With r2SCAN+rVV10, we obtain for an O atom (in Cl2MoO2; bonded to Mo) of reacted MoO2Cl2 (turned into Cl2FMoO2 (with F from the slab, on F and Ti)) on fluorine-terminated anatase TiO<sub>2</sub>(101) (5.2 terminal F/nm², 5.2 bridging F/nm²) (adsorbed at an areal density of 0.86/nm²) (remark: other products may be lower) a d(O–Mo) of 1.65 Å and a height z (z = 0 at the top heavy atom of the adsorbate-free surface) of 1.4 Å.